Simulation summary

Mn2Co4AlSi (R-3m) / PET-OMat-S (machine-learned potential) / ΔHf: -0.4 eV atom⁻¹